polar orthorhombic (Pca21) HfO2 with uncompensated vacancies on 4.69% of the O sites (stress-free, Hf32O61 cell, single domain, axis 1 the long one and 3 along the polarization as counted from fluorite) was studied in r2SCAN+rVV10 (remark: not checked against measurements), where its piezoelectric constant d33 equals -3.9 pm/V, its piezoelectric constant d31 equals -1.6 pm/V, its piezoelectric constant d32 equals -1.8 pm/V, its piezoelectric constant d15 equals -1.6 pm/V, its piezoelectric constant d24 equals 6.8 pm/V and its piezoelectric constant d33,f of a clamped film (along c) equals -5.06 pm/V.

RuAl [Pm-3m] (one-dimensional strain normal to (111), laterally clamped) was studied in r²SCAN (remark: run without spin, though a magnetic state lies lower at the highest stress), where its lowest phonon frequency (over a small supercell's wavevectors without the translations, negative if imaginary, at 12% tensile strain) equals 2.30 THz and its lowest phonon frequency (over a small supercell's wavevectors without the translations, negative if imaginary, at 15% tensile strain) equals 1.88 THz.

Within r2SCAN-D4//ωB97X-D3(BJ), the gas-phase dissociative electron attachment e⁻ + SiCl(NMe2)3 → Si(NMe2)3 + Cl⁻ (remark: not checked against measurements) is found to have a thermochemical threshold energy at 0 K of 1.37 eV.

ferroelectric orthorhombic (Pca2_1) ZrO<sub>2</sub> with 4.69% uncompensated oxygen vacancies (per O site) (supercell of Zr<sub>32</sub>O<sub>61</sub>, σ<sub>ij</sub> = 0 for all components) was studied in r²SCAN (remark: not checked against measurements), where its mean static permittivity (at fixed strain) equals 25.7, its mean optical permittivity equals 5.73, its static permittivity along the long axis a (at fixed strain) equals 22.5, its static permittivity along b (at fixed strain) equals 27.5 and its static permittivity along the polar axis c (at fixed strain) equals 27.2.

Within rev-vdW-DF2//r2SCAN+rVV10, the reaction HfCl4 → HfCl3* + Cl* at a full inhibitor layer of CF3COOH (bound by CF3COOH → C2OF3* + O* + ½ H2; 3.4 per nm²), less one molecule per cell, on clean (110) facet of W (cell footprint 1.48 nm²) (remark: not checked against measurements; an unconfirmed saddle) is found to have a transition-state energy (relative to the separated reactants) of -1.48 eV and a shift of the transition-state energy by the inhibitor (inhibited less uninhibited surface, each at its best site) of 1.14 eV.

the gas-phase reaction BiH2(vinyl) → BiH3 + C2H2 was studied in CCSD(T)//ωB97M-V (remark: not checked against measurements; a lower saddle may have been missed), where its activation enthalpy at 298 K (one step) equals 275.2 kJ/mol.

An F atom (bonded to C; one of 6 alike) of intact adsorbed hexafluoroacetylacetone (enol) on uncovered (111) face of iridium (adsorbate coverage of 0.98 per nm²) was studied in PBEsol ΔSCF on r2SCAN+rVV10 geometries (remark: its lab check passed, but had no case like this), where its core-level F 1s binding energy (from the Fermi level, calibrated to one measured line) equals 686.87 eV.

Within r²SCAN, Ga replacing Si at the 90° Lomer dislocation in Si [Fd-3m] (Burgers vector 1/2⟨110⟩, line along ⟨110⟩, glide plane (001), core structure: 5/7 ring, one defect per 15.4 Å of line) (remark: this method missed its lab check; the crystal between the cell's cores is strongly sheared) is found to have a binding energy to the dislocation (positive if they attract, charge -1) of 0.76 eV.